r²SCAN ΔSCF on r²SCAN+rVV10 geometries gives a C atom (bonded to H, 2 C and Ru; C-C 1.42 to 1.44 Å, C-Ru 2.20 Å; one of 4 alike) of intact adsorbed Ru(EtCp)2 on bare Ge(100), with buckled dimers (p(2×2)) (coverage 0.78 per nm²) (remark: not checked against measurements; partly dissociated, with a bond stretched by over 18%) a core-level C 1s binding-energy shift (relative to C bonded to H, 2 C and Ru in gaseous Ru(EtCp)2, a mean over 4 such atoms) of 0.10 eV, an initial-state part of the C 1s shift (relative to C bonded to H, 2 C and Ru in gaseous Ru(EtCp)2, a mean over 4 such atoms) of 1.85 eV and a final-state (screening) part of the C 1s shift (relative to C bonded to H, 2 C and Ru in gaseous Ru(EtCp)2, a mean over 4 such atoms) of -1.75 eV. r²SCAN ΔSCF on r²SCAN+rVV10 geometries gives a C atom (bonded to 3 H and C) of intact adsorbed Si(nPr)Cl3 on hydroxylated (-111) face of monoclinic-phase ZrO2 bearing 4.5 bridging OH groups per square nanometer (at a coverage of 0.75/nm²) (remark: not checked against measurements; partly dissociated, with a bond stretched by over 18%; at best metastable, as a reacted form is lower; a bond of the surface opens) a core-level C 1s binding-energy shift (relative to C bonded to 3 H and C in gaseous Si(nPr)Cl3) of -1.50 eV, an initial-state part of the C 1s shift (relative to C bonded to 3 H and C in gaseous Si(nPr)Cl3) of -0.73 eV and a final-state (screening) part of the C 1s shift (relative to C bonded to 3 H and C in gaseous Si(nPr)Cl3) of -0.77 eV. r²SCAN ΔSCF gives Ga(Si)-O(C) in 4H-carborundum (4H polytype, charge -1, on the C site with 4 Si at 1.89 Å and the Si site with 4 C at 1.89 to 1.90 Å, atom: C with 3 Si at 1.84 to 1.85 Å and 1 Ga at 1.98 Å, 2.0 Å from the defect) (remark: such values missed their lab check) a C 1s core-level shift relative to the same site in the perfect crystal of -0.92 eV, a C 1s binding energy minus its site-averaged value in the defect-free lattice of -0.89 eV, an initial-state contribution to the C 1s core-level shift relative to the same site in the perfect crystal of -0.77 eV and a final-state term of the C 1s CLS (referenced to the equivalent site in the defect-free bulk) of -0.15 eV. r²SCAN ΔSCF on r²SCAN+rVV10 geometries predicts that a C atom (in C4H10GaO3; bonded to 3 H and C) of the adsorbed product of the step O-GaEt2* + O3 → O-GaEt(CH2CH2-OOOH)* (earlier: GaEt3 binds at O-H and loses Et as C2H6) on α-cristobalite SiO2 (101) with silanol number α_OH = 4.9 nm⁻² (single silanols) (at a coverage of 0.61/nm²) (remark: not checked against measurements; the product may have lower forms) has a C 1s binding energy shift relative to C bonded to 3 H and C in gas-phase GaEt3 of -0.14 eV, an initial-state part of the C 1s shift (relative to C bonded to 3 H and C in gaseous GaEt3) of 0.41 eV and a final-state contribution to the C 1s core-level binding-energy shift relative to C bonded to 3 H and C in gas-phase GaEt3 of -0.55 eV.